Calculated properties

When phenylphosphonic acid adsorbed on methylated amorphous SiO₂ with 2.8 Si-CH₃/nm² and 1.4 OH/nm² (model of SiOCH) (1.45 nm² cell, gas at 10 Pa) is calculated with transition-state theory on optB88-vdW//r2SCAN+rVV10 (remark: not checked against measurements; one patch of a glass that a learned potential made; the slab may have a lower form), the log10 of the equilibrium fractional coverage by the intact molecule, ignoring reactions (250 °C) is -0.4.

We ran transition-state theory on ωB97M-V//r2SCAN+rVV10 on dimethylbis(methylcyclopentadienyl)hafnium adsorbed on a full inhibitor layer of acetylacetone (enol) (bound by Hacac + NH2* → C5H7O2* + NH3; 3.4 per nm²) on a-Si₃N₄ surface bearing 4.3 NH₂ groups and 4.3 NH groups per nm² (1.16 nm² cell, gas at 10 Pa) (remark: not checked against measurements; one patch of a glass that a learned potential made; the slab has a lower form; with estimated vibrations) and found that its log10 of the equilibrium fractional coverage by the intact molecule, ignoring reactions (250 °C) is -6.9.